Q: What does r²SCAN give for tetragonal Pd-Pt-Ag-Zn compound PdPtAgZn (No. 99)?
A: The average imaginary part of the interband relative permittivity (800–2500 nm) is 13.

Task: estimate the r²SCAN result for orthorhombic Fe-Pt-Au compound Fe2PtAu (No. 47).
Answer: average imaginary part of the interband relative permittivity (800–2500 nm) 24

Task: estimate the r²SCAN result for hexagonal zirconium osmium germanide ZrOsGe (No. 189).
Answer: average imaginary part of the interband relative permittivity (800–2500 nm) 24

Q: What does r²SCAN give for LaNiSi2 (Cmmm)?
A: The average imaginary part of the interband relative permittivity (800–2500 nm) is 25.

Task: estimate the r²SCAN result for tetragonal palladium tin antimonide Pd5SnSb (No. 123).
Answer: average imaginary part of the interband relative permittivity (800–2500 nm) 44

Task: estimate the r²SCAN result for orthorhombic Ti-Ni-Cu compound Ti2NiCu3 (No. 70).
Answer: average imaginary part of the interband relative permittivity (800–2500 nm) 51

Task: estimate the r²SCAN result for Sc4AuAsSe2 (P2/m).
Answer: average imaginary part of the interband relative permittivity (800–2500 nm) 22

Task: estimate the r²SCAN result for orthorhombic titanium iron silicide TiFeSi2 (No. 55).
Answer: average imaginary part of the interband relative permittivity (800–2500 nm) 36